TS1 for Ge-S hydrolysis of GeH₂(OH)-SGeH₃ (GeS₂ cluster model) in water, 3 further explicit waters, in pure water, associative path; at this point: Ge-O forms and 2 H transfers
functional: ωB97M-V/SMD//B3LYP-D4
Wiberg bond order between the central Ge and the leaving S: 0.56
IAO charge on the central Ge atom: 0.99 e
IAO charge on the leaving S: -0.67 e
bond order (Wiberg) of the nascent Ge–O bond: 0.49